Computed values

| crystal | space group | system | functional | remark | result | expt. |
|---|---|---|---|---|---|---|
| Ni2FeMn | I-4m2, tetragonal | - | DFT-PBEsol | not the ground state | DOS spin polarization near EF -23.23 %; largest atomic spin magnetic moment 3.036 μB | - |
| Cr2CN | P-3m1, trigonal | - | DFT-PBE | - | DOS spin polarization near EF 40.53 % | - |
| inverse Heusler RuMn2Si | F-43m, cubic | - | DFT-PBEsol | doubtful: the average over energy may be far from the value at the Fermi level itself, and can even change the other way | DOS spin polarization near EF 69.73 % | - |
| FeNi | - | (110)-oriented slab, around 9 Å thick, {100} surface in the parent cubic setting, substitutional Ru on the outermost Fe sites | DFT (LDA) | - | DOS spin polarization near EF 10.00 %; largest atomic spin magnetic moment 2.503 μB | - |
| L12 NiFe3 | - | (111) surface plane, 4.0 Å thick film | DFT-PBEsol | doubtful | DOS spin polarization near EF -75.74 %; largest atomic spin magnetic moment 2.721 μB | - |
| Co2SrP2 | I4/mmm, tetragonal | neutral missing cobalt atom, simulation box of 25 atoms | DFT-PBE | - | DOS spin polarization near EF 6.42 %; net spin magnetisation per cell 1.381 μB; largest atomic spin magnetic moment 0.266 μB | - |
| Fe | - | (110)-oriented slab, around 8 angstroms thick, outermost iron swapped out for cobalt | DFT-PBE | - | DOS spin polarization near EF -66.65 %; largest atomic spin magnetic moment 2.525 μB | - |
| full-Heusler AlFeCo2 | - | - | WC | doubtful: the average over energy may be far from the value at the Fermi level itself, and can even change the other way | DOS spin polarization near EF -4.94 % | - |
| VHfS4 | C2/m, monoclinic | free-standing 2D crystal, 1L | DFT-PBE | - | DOS spin polarization near EF 92.28 %; largest atomic spin magnetic moment 1.065 μB | - |
| Mn3Ba2As2O2 | I-4m2, tetragonal | - | DFT-PBEsol | doubtful: the average over energy may be far from the value at the Fermi level itself, and can even change the other way | DOS spin polarization near EF -16.53 % | - |
| AlGaMn2 | Pmmm, orthorhombic | (110) surface plane, 8.7 Å thick film | PW91 | doubtful | DOS spin polarization near EF -38.98 % | - |
| MnS2 | Pa-3, cubic | - | DFT (LDA) | - | DOS spin polarization near EF -95.95 %; largest atomic spin magnetic moment 1.247 μB | MnS2 (pyrite, Pa-3): ordered moment 5 μB (for Mn) |